crystal & symmetry & case & theory & remark & result \\
\hline
Y$_6$ZnGeN$_8$ & P$\bar{4}$2m & - & vdW-DF-C09 & doubtful: it includes the strain energy of another functional's geometry & energy of formation -1.37 eV/atom \\
InO & I4/mmm & - & DFT (LDA) & - & volume 17.8 Å³/atom \\
ordered Sn$_{0.5}$Ge$_{0.25}$Si$_{0.25}$ & P3m1 & - & optB88-vdW & - & calculated band gap 0.00 eV \\
ordered Cd$_{0.75}$Zn$_{0.25}$S$_{0.75}$Te$_{0.25}$ & Pm & under biaxial strain of -0.5% in the (010) plane & DFT-HSE06 & without LO-TO splitting & top optical phonon 297 cm-1 \\